Task: estimate the rev-vdW-DF2//r2SCAN+rVV10 result for the etch step *Ir + *OH + HF(g) → *Ir-F + H2O(g) (HF turning OH into H2O; once the site has reacted with 1 HF) on Ir(111), with a quarter layer of O in fcc hollows (2×2) (1.02 nm² cell) (remark: not checked against measurements).
Answer: adsorption energy before reaction (negative if bound) -0.34 eV, reaction energy (from the separated reactants to the separated products) 0.23 eV, reaction energy (from the separated reactants to the adsorbed products, before desorption) -1.02 eV and desorption energy of the gaseous product 1.24 eV

Q: What does scalar-relativistic PBE0 give for an isolated pair of neutral Li and Ga atoms (lowest electronic state found, relative to the separate atoms) (remark: not checked against measurements)?
A: The interaction energy (0.3 Å apart) is 770.7 eV, the interaction energy (0.35 Å apart) is 531.1 eV, the interaction energy (0.4 Å apart) is 382.8 eV, the interaction energy (0.45 Å apart) is 285.1 eV, the interaction energy (0.5 Å apart) is 216.3 eV and the interaction energy (0.6 Å apart) is 127.0 eV.